First-principles data

With HSE06 with spin-orbit coupling, we obtain for MgCd2S3 in Immm an Eg,dir − Eg (HSE06+SOC) of 0.05 eV and a HSE06 band gap reduction due to spin-orbit coupling of 0.00 eV.
With HSE06 with spin-orbit coupling, we obtain for WSb2O6 in Fmm2 an Eg,dir − Eg (HSE06+SOC) of 0.16 eV and a HSE06 band gap reduction due to spin-orbit coupling of 0.17 eV.
Calculations on Pb2AlTaO6 in Fm-3m with HSE06 with spin-orbit coupling yield an Eg,dir − Eg (HSE06+SOC) of 0.00 eV and a HSE06 band gap reduction due to spin-orbit coupling of 0.39 eV.
With HSE06 with spin-orbit coupling, we obtain for PbLa2S4 in I-42d an Eg,dir − Eg (HSE06+SOC) of 0.27 eV and a HSE06 band gap reduction due to spin-orbit coupling of 0.25 eV.
With HSE06 with spin-orbit coupling, we obtain for MgInPTe in Pmn21 an Eg,dir − Eg (HSE06+SOC) of 0.00 eV and a HSE06 band gap reduction due to spin-orbit coupling of 0.14 eV.
Calculations on OsAsTe in P21/c with HSE06 with spin-orbit coupling yield an Eg,dir − Eg (HSE06+SOC) of 0.21 eV and a HSE06 band gap reduction due to spin-orbit coupling of 0.14 eV.
Calculations on Li2MgSnS4 in P4122 with HSE06 with spin-orbit coupling yield an Eg,dir − Eg (HSE06+SOC) of 0.19 eV and a HSE06 band gap reduction due to spin-orbit coupling of 0.00 eV.
Calculations on ordered Ga0.25Al0.75As in P-4m2 with HSE06 with spin-orbit coupling yield an Eg,dir − Eg (HSE06+SOC) of 0.01 eV and a HSE06 band gap reduction due to spin-orbit coupling of 0.11 eV.
With HSE06 with spin-orbit coupling, we obtain for Sr2AgAuP2 in Pmma an Eg,dir − Eg (HSE06+SOC) of 0.00 eV and a HSE06 band gap reduction due to spin-orbit coupling of -0.02 eV.
Calculations on Cs2NaTaS4 in Fddd with HSE06 with spin-orbit coupling yield an Eg,dir − Eg (HSE06+SOC) of 0.00 eV and a HSE06 band gap reduction due to spin-orbit coupling of 0.00 eV.
Calculations on ordered GeAs0.5P1.5 in Pnma with HSE06 with spin-orbit coupling yield an Eg,dir − Eg (HSE06+SOC) of 0.08 eV and a HSE06 band gap reduction due to spin-orbit coupling of 0.02 eV.
Calculations on CuAlGeS4 in Imma with HSE06 with spin-orbit coupling yield an Eg,dir − Eg (HSE06+SOC) of 0.08 eV and a HSE06 band gap reduction due to spin-orbit coupling of 0.00 eV.
Calculations on K2YCuSb2 in P-4m2 with HSE06 with spin-orbit coupling yield an Eg,dir − Eg (HSE06+SOC) of 0.00 eV and a HSE06 band gap reduction due to spin-orbit coupling of 0.05 eV.
Calculations on TlLaSiS4 in P21/m with HSE06 with spin-orbit coupling yield an Eg,dir − Eg (HSE06+SOC) of 0.04 eV and a HSE06 band gap reduction due to spin-orbit coupling of 0.06 eV.
With HSE06 with spin-orbit coupling, we obtain for Y2NbReN6 in R3 an Eg,dir − Eg (HSE06+SOC) of 0.14 eV and a HSE06 band gap reduction due to spin-orbit coupling of 0.15 eV.
With HSE06 with spin-orbit coupling, we obtain for CuTaS2 in R3m an Eg,dir − Eg (HSE06+SOC) of 1.12 eV and a HSE06 band gap reduction due to spin-orbit coupling of 0.06 eV.